First-principles data

compound	symmetry	method	result
RbAgS	Cmcm	r2SCAN+rVV10	principal EFG component Vzz at the Rb site -4.75 ×10²¹ V/m²; Rb quadrupolar asymmetry parameter ηQ 0.35; absolute value of the nuclear quadrupole coupling constant of rubidium 15.3 MHz; highest Rb NQR frequency 7.83 MHz; principal EFG component Vzz at the Ag site -23.2 ×10²¹ V/m²; Ag quadrupolar asymmetry parameter ηQ 0.01
magnesium triflate (MgC2S2O6F6)	R-3, rhombohedral	r2SCAN+rVV10	principal EFG component Vzz at the Mg site -0.183 ×10²¹ V/m²; Mg quadrupolar asymmetry parameter ηQ 0.00; absolute value of the nuclear quadrupole coupling constant of magnesium 0.879 MHz; highest Mg NQR frequency 0.264 MHz; principal EFG component Vzz at the C site -3.10 ×10²¹ V/m²; C quadrupolar asymmetry parameter ηQ 0.00
Mg5RhCu4	P4/mmm	r2SCAN meta-GGA	principal EFG component Vzz at the Rh site 3.15 ×10²¹ V/m²; Rh quadrupolar asymmetry parameter ηQ 0.00
C4H9ClN2	C2/c, monoclinic	r2SCAN+rVV10	principal EFG component Vzz at the Cl site -1.28 ×10²¹ V/m²; Cl quadrupolar asymmetry parameter ηQ 0.48; absolute value of the nuclear quadrupole coupling constant of chlorine 2.52 MHz; highest Cl NQR frequency 1.31 MHz
Cs3Y2ScS6	C2/m	r2SCAN+rVV10	principal EFG component Vzz at the Y site 2.74 ×10²¹ V/m²; Y quadrupolar asymmetry parameter ηQ 0.04; principal EFG component Vzz at the Sc site 0.51 ×10²¹ V/m²; Sc quadrupolar asymmetry parameter ηQ 0.23; absolute value of the nuclear quadrupole coupling constant of scandium 2.69 MHz; highest Sc NQR frequency 0.573 MHz
thorium tetraboride (ThB4)	P4/mbm, tetragonal	r2SCAN meta-GGA	principal EFG component Vzz at the Th site 20.4 ×10²¹ V/m²; Th quadrupolar asymmetry parameter ηQ 0.60; absolute value of the nuclear quadrupole coupling constant of thorium 1535 MHz; highest Th NQR frequency 434 MHz
C6ON4	P21/c, monoclinic	r2SCAN+rVV10	principal EFG component Vzz at the O site -23.1 ×10²¹ V/m²; O quadrupolar asymmetry parameter ηQ 0.10; absolute value of the nuclear quadrupole coupling constant of oxygen 14.3 MHz; highest O NQR frequency 4.27 MHz
K5NaO3	C2/m	r2SCAN meta-GGA	principal EFG component Vzz at the Na site 3.25 ×10²¹ V/m²; Na quadrupolar asymmetry parameter ηQ 0.26; absolute value of the nuclear quadrupole coupling constant of sodium 8.17 MHz; highest Na NQR frequency 4.13 MHz
Ba2TeSe	R-3m	r2SCAN+rVV10	principal EFG component Vzz at the Ba site 0.26 ×10²¹ V/m²; Ba quadrupolar asymmetry parameter ηQ 0.00; absolute value of the nuclear quadrupole coupling constant of barium 1.50 MHz; highest Ba NQR frequency 0.751 MHz; principal EFG component Vzz at the Te site 2.44 ×10²¹ V/m²; Te quadrupolar asymmetry parameter ηQ 0.00
Sc2Ni2Si3 (scandium nickel silicide)	Cmcm, orthorhombic	r2SCAN meta-GGA	principal EFG component Vzz at the Ni site -2.44 ×10²¹ V/m²; Ni quadrupolar asymmetry parameter ηQ 0.72; absolute value of the nuclear quadrupole coupling constant of nickel 9.55 MHz; highest Ni NQR frequency 5.17 MHz
Rb2SrUS4	P2/m	r2SCAN+rVV10	principal EFG component Vzz at the Sr site 3.73 ×10²¹ V/m²; Sr quadrupolar asymmetry parameter ηQ 0.72; absolute value of the nuclear quadrupole coupling constant of strontium 27.5 MHz; highest Sr NQR frequency 4.39 MHz
Sr2Pt4Sb3As	P-4m2, tetragonal	r2SCAN meta-GGA	principal EFG component Vzz at the Sr site -0.26 ×10²¹ V/m²; Sr quadrupolar asymmetry parameter ηQ 0.16; absolute value of the nuclear quadrupole coupling constant of strontium 1.91 MHz; highest Sr NQR frequency 0.317 MHz; principal EFG component Vzz at the As site -9.13 ×10²¹ V/m²; As quadrupolar asymmetry parameter ηQ 0.00